Computed values

According to r²SCAN, the F$_\text{i}$–C$_\text{Ge}$ center in alpha-Ge (using measured cell parameters, net charge +1) has a Bader charge of Ge (mean over 2 atoms 3.9 Å from the defect's centre) of 0.00 e, a Bader charge of Ge (mean over 2 atoms 4.6 Å from the defect's centre) of -0.01 e, a Bader charge of Ge (one atom 5.0 Å from the defect's centre) of -0.03 e and a Bader charge of Ge (one atom 5.2 Å from the defect's centre) of 0.01 e.
According to r2SCAN+rVV10, the reaction Al-O + NH3 → Al-NH2 + H-O of one molecule with one Al-O bond in amorphous Zr2Al2O7 (at one 1.78 Å bond picked as typical, with the attacked Al bonded to 5 O, and the leaving O to 2 Al and 1 Zr at angles of 95° and 136° to the bond, at the transition state) (remark: a learned potential made the glass; other bonds change too; the attacked bond doesn't fully break) has an imaginary wavenumber with the rest of the glass held still of 1033 cm-1, a distance from the attacked Al to the leaving O of 1.76 Å, a distance from the attacked Al to the molecule's N of 2.03 Å, a distance from the molecule's N to the transferred H of 1.28 Å and a distance from the leaving O to the transferred H of 1.25 Å.
According to r2SCAN+rVV10, the etch step NF3(g) → F (on 2 Mo) + NF2 (near the surface, with no covalent bond to it) (NF3 breaking its N-F bond) on monolayer MoS2, with one top S in 16 missing (1.40 nm² supercell) (remark: the path was followed in a higher electronic state) has a zero-point correction to the reaction energy (from the separated reactants to the product) of -0.03 eV.
At the ωB97M-V/SMD//B3LYP-D4 level, the first intermediate in the aqueous cleavage of the Si-O bond of Si(OSiH3)F2-OSiH3 (a cluster model of SiO2) by HF (3 further explicit waters, etchant at 1 mol/L, associative path; at this point: adduct) shows a Si-O Wiberg bond order (bond to the leaving group) of 0.66, an intrinsic atomic orbital charge on the central Si of 2.00 e and an intrinsic atomic orbital charge on the leaving O of -1.00 e.
According to r2SCAN with HSE06 band edges, a Mg$_\text{W}$ center in WO$_3$ in P2$_1$/c (remark: the host's gap is unsure; the carriers probably lie mostly on the host's atoms) has a transition level above valence band (+1/-1) of 1.37 eV and a transition level below conduction band (+1/-1) of 1.73 eV.
At the HSE06 ΔSCF on r2SCAN geometries level, a Rh$_\text{i}$ center in monoclinic HfO$_2$ (charge +3, atom: O with 1 Rh at 2.02 Å and 3 Hf at 2.13 to 2.22 Å, 2.0 Å from the defect) (remark: such values missed their lab check) shows a core-level O 1s binding-energy shift (relative to the same site in the perfect crystal) of 1.47 eV and a core-level O 1s binding-energy shift (relative to the mean over O's sites in the perfect crystal) of 1.21 eV.
According to r2SCAN+rVV10, the reaction O-H* + RuCpEt(CO)2 → O-Ru(C5H5)(CO)2* + C2H6 (RuCpEt(CO)2 = dicarbonyl(cyclopentadienyl)(ethyl)ruthenium) on hydroxylated monoclinic ZrO$_2$($\bar{1}$11) facet bearing 4.5 bridging OH groups per square nanometer (1.33 nm² surface unit cell) has a length of the new Ru-O bond in the product of 2.04 Å.
According to ωB97X-D3(BJ), gaseous SiH2(OH2) (name: aquadihydridosilicon) has a shortest Si-H distance (center to ligand) of 1.517 Å, a longest Si-H distance (center to ligand) of 1.527 Å, a Si-O distance of 2.070 Å, a H-Si-H angle of 93 degrees, a smallest H-Si-O angle of 87 degrees and a largest H-Si-O angle of 88 degrees.
According to ωB97X-D3(BJ), gaseous GeMe3(NMe2) (name: (dimethylamino)trimethylgermane) has a Hirshfeld charge on the Ge atom of 0.44 e, a Hirshfeld charge on each methyl ligand of -0.09 e and a Hirshfeld charge on the dimethylamido ligand of -0.16 e.
At the LAK on r2SCAN geometries level, a Ga atom (bonded to 4 O; 3.47 Å from the defect) at interstitial H (charge -1; as a hydroxyl; nearest metals Zn at 2.4 Å, In at 2.7 Å, In at 2.8 Å, Ga at 2.9 Å and In at 3.1 Å) in amorphous oxide with a metal composition of In:Ga:Zn = 2:2:1 (remark: such values missed their lab check; a learned potential made the glass; metals trap two of the electrons, and in HSE06 such forms are almost never as stable as charge +1) shows a quadrupole coupling C_Q of ⁷¹Ga of -13.6 MHz.
At the r²SCAN level, slip by 1/2[1-10] on (111) in ZnSe in F-43m (in the shuffle set, with 2×10²⁰ free electrons per cm³) (remark: not checked against measurements) shows a unstable stacking fault energy (also relaxed sideways) of 739 mJ/m² and a fraction of the slip at the energy's maximum (also relaxed sideways) of 0.5.
According to HSE, Al on Hf's site in a stack of monoclinic HfO2(010) between TiN(001) electrodes (3.3 Å from the electrode's outer plane at interface 1, in the monoclinic HfO2, at a site bonded to 7 O, 9.4×10¹³ per cm²) (remark: one site in one model; a hybrid's energy for a metal is a doubtful reference; not checked against measurements) has a formation energy at the electrode's Fermi level (against fcc Al and hcp Hf) of 1.24 eV.
According to rev-vdW-DF2, the elementary step cyclo[C(CH$_2$)CHCHCHCH]* → cyclo[C(CH$_2$)CCHCHCH]* + H* on ScSi(010) (Sc/Si termination, lattice parameters c < a < b) (remark: not checked against measurements) has a reaction energy (each species adsorbed separately) of 0.52 eV.
At the ωB97X-D3(BJ) level, the product-side complex on the gas-phase ligand-exchange pathway from RhCl(CO)$_2$ + SiH$_2$I$_2$ to RhI(CO)$_2$ + SiH$_2$ClI (singlet state) shows an entropy at 298 K and 1 bar relative to the separated reactants of -183.2 J/(mol K), a Rh-I distance (additional bond between the two reactants) of 2.59 Å, a Rh-I Mayer bond order (additional bond between the two reactants) of 0.92, a Rh-Si distance (additional bond between the two reactants) of 2.33 Å, a Rh-Si Mayer bond order (additional bond between the two reactants) of 0.80 and a total Hirshfeld charge on the first reactant's atoms of 0.22 e.
At the ωB97M-V//ωB97X-D3(BJ) level, the gas-phase dissociative electron attachment e⁻ + AuMe2 → AuMe⁻ + CH3 (remark: not checked against measurements) shows a thermochemical threshold energy at 0 K of 0.52 eV.
At the PW6B95-D3(BJ)//ωB97X-D3(BJ) level, the addition reaction OsO$_4$ + NH$_3$ → OsO$_2$(NH$_2$O)(OH) in the gas phase (remark: not checked against measurements) shows an activation enthalpy at 298 K (from separated reactants, singlet path) of 151.7 kJ/mol.
At the r²SCAN level, the H$_\text{i}$–V$_\text{Si}$ center in zinc-blende Si$_{0.5}$Ge$_{0.5}$ (ordered alloy, charge state +1) (remark: such values missed their lab check; one k-point can split like atoms by about 0.3 eV) shows an initial-state Ge 2p binding-energy shift from the perfect crystal (one atom 2.0 Å from the defect's centre) of -0.17 eV and an initial-state Ge 2p binding-energy shift from the perfect crystal (mean over 3 atoms 2.5 Å from the defect's centre) of 0.57 eV.
According to r²SCAN, vanadium incorporated on the Sn sublattice in cassiterite (SnO$_2$) (q = +1) has a displacement of V from the lattice site of 0.00 Å.
According to r2SCAN ΔSCF on r2SCAN+rVV10 geometries, a C atom (bonded to O, and to O and Ga of the surface) of intact adsorbed CO on clean a-InGaZnO$_4$ slab (at a coverage of 0.86/nm²) (remark: not checked against measurements; one small patch, and a learned potential made the glass; a bond of the surface opens) has a core-level C 1s binding-energy shift (relative to C bonded to O in gaseous CO) of -3.41 eV, an initial-state part of the C 1s shift (relative to C bonded to O in gaseous CO) of 0.71 eV and a final-state (screening) part of the C 1s shift (relative to C bonded to O in gaseous CO) of -4.12 eV.
At the TASK on r2SCAN+rVV10 geometries level, As-doped 2H-WSe$_2$ (P63/mmc) with 2.08% of Se sites substituted (6.7×10²⁰ cm⁻³) (layered crystal in bulk form, neutral dopant superlattice, r2SCAN+rVV10 cell parameters of the undoped host, SOC excluded) (remark: not checked against measurements) shows an energy of the conduction valley at 0.25 of the way from K to H relative to the band edge (undoped host) of 0.096 eV, a change on doping in the energy of the conduction valley at 0.25 of the way from K to H relative to the band edge of 0.001 eV, a depth of the valence valley at K below the valence band edge (undoped host) of 0.222 eV and a change on doping in the depth of the valence valley at K below the valence band edge of -0.020 eV.
At the harmonic transition-state theory on r2SCAN+rVV10//rev-vdW-DF2 level, the reaction AlBrI* → AlI* + Br* on Al-terminated Al3Ta(110) (remark: the same calculation in rev-vdW-DF2 missed its lab check on barriers; the surface itself rearranges) shows a log10 of the backward rate constant in s⁻¹ (300 °C, per site at unit coverages) of 12.8.
At the ωB97M-V//ωB97X-D3(BJ) level, the gas-phase dissociative ionization e⁻ + In(EtCp)Me → InMe⁺ + EtCp + 2 e⁻ (remark: not checked against measurements) shows a thermochemical threshold energy at 0 K of 8.49 eV.
According to r²SCAN, the metal with the most spin at interstitial H (charge 0; with a neutral H atom or a hole on O) in amorphous oxide with a metal composition of In:Ga:Zn = 4:1:1 (remark: a learned potential made the glass; the isotropic part lacks core polarization; such forms are almost never the stable ones; most sites ionize in HSE06) has an isotropic ⁶⁷Zn hyperfine coupling (mean over 4 sites where that is Zn) of -40.0 MHz, an isotropic ⁶⁷Zn hyperfine coupling (lowest of 4 sites where that is Zn) of -80.0 MHz, an isotropic ⁶⁷Zn hyperfine coupling (highest of 4 sites where that is Zn) of 22.0 MHz and a scatter (1σ) of the isotropic ⁶⁷Zn hyperfine coupling (over 4 sites where that is Zn) of 44 MHz.
At the r2SCAN+rVV10 level, the reaction H(g) → H(surface) on bare buckled-dimer Si(100), p(2×2) cell, following hydrogen adsorption to 1.7 × 10¹⁴ cm⁻² (surface unit cell of 1.18 nm²) (remark: this method missed its lab check on metals) shows a mean reaction energy (from zero up to this coverage) of -3.38 eV.
According to HSE06 on r2SCAN geometries, an O atom (bonded to 3 In and 1 Ga at 1.88 to 2.29 Å) in amorphous In-Ga-Zn oxide (In:Ga:Zn = 3:1:2) (defect-free, quenched sample 5) (remark: such values missed their lab check; a learned potential made the glass) has a quadrupole coupling C_Q of ¹⁷O of 1.90 MHz.
At the RPBE + defect scattering theory level, off-center F on Al's site in Al3Ti in I4/mmm (the 4d Al site, D022 structure) (remark: not checked against measurements) shows a residual resistivity in the dilute limit (averaged over directions) of 24.1 μΩ cm per at.%.
According to ωB97M-V//ωB97X-D3(BJ), the gas-phase dissociative electron attachment e⁻ + Ir(C5Me5)(cod) → Ir(cod) + C5Me5⁻ (cod: 1,5-cyclooctadiene) (remark: not checked against measurements) has a thermochemical threshold energy at 0 K of 3.93 eV.
According to GGA-PBEsol, W_Al at the Σ5 (310)[001] STGB in L1₂ Al$_3$Sc (solute coverage of one atom per 1.06 nm²) (remark: not checked against measurements) has a Rice-Wang change in the work of separation per solute atom (negative if embrittling) (solute left where the cleavage finds it) of 1.07 eV.
At the rev-vdW-DF2 level, the band of the Si-N stretch of NH2 bonded to Si (mixed with the motion of the slab's own bonds; rock of NH2 bonded to Si; one mode per cell) at the reacting site after the step N-MoF5* + N2H4 → N-MoF4(NHNH2)* + HF (earlier: MoF6 binds at N-H and loses F as HF; one surface proton had also moved) on β-Si3N4(0001) with 6.0 NH2 and 6.0 NH per nm² (1.5 nm² cell) (remark: the product may have lower forms) shows a mean length of the stretching bonds of 1.715 Å.
At the r²SCAN level, an O vacancy holding one H in amorphous In-Ga-Zn oxide (In:Ga:Zn = 2:1:3) (mean over sites, Fermi level at the conduction band minimum, against ½O2 and ½H2) (remark: a learned potential made the glass; not checked against measurements; some of its traps are shallow in r2SCAN, and may ionise in a larger cell) shows a formation energy (charge -1) of 4.88 eV.
At the RPBE ΔSCF on r2SCAN+rVV10 geometries level, an O atom (bonded to C and Si, and to Ru of the surface; one of 3 alike) of intact adsorbed Si(OEt)4 on adsorbate-free Ru (0001) facet (at a coverage of 0.99/nm²) (remark: not checked against measurements; the hole is probably overscreened in this small cell) shows a core-level O 1s binding-energy shift (relative to O bonded to C and Si in gaseous Si(OEt)4, after adding the adsorbate-free surface's work function) of 0.49 eV.
At the DD-r2SCAN level, a Cd$_\text{Al}$ center in wurtzite AlN in P6$_3$mc (lowest-energy configuration for each charge state) (remark: not checked against measurements) shows a transition level above valence band (+1/0) of 0.82 eV, a pressure coefficient of the transition level's height above the valence band (+1/0) of -2 meV/GPa and a pressure coefficient of the transition level's depth below the conduction band (+1/0) of 46 meV/GPa.